r2SCAN gives BaSrVO4 (Cmcm) a mean separation ⟨d⟩ between barium and its 9 closest neighbors of 2.735 Å.